Simulation summary

InGaZnO4 (amorphous, low density, 4.75 g/cm³), O atom (bonded to 1 In and 2 Ga; 2.95 Å from the defect) at an O vacancy holding one H (charge -1; as H on metal; the missing O was bonded to 2 In and 1 Ga; nearest metals Ga at 1.7 Å, In at 2.6 Å, Ga at 3.2 Å, Zn at 3.3 Å and In at 3.5 Å) / r2SCAN meta-GGA (remark: not checked against measurements; a learned potential made the glass; it may ionize in a larger cell; metals trap two of the electrons, and in HSE06 such forms are almost never as stable as charge +1; without the cell's charged background, about 0.2 eV higher per unit of positive charge; with the core hole its sign may differ) / initial-state O 1s binding-energy shift (relative to its element's mean in the defect-free film): -0.03 eV / initial-state O 1s binding-energy shift (relative to the same atom without the defect): -0.17 eV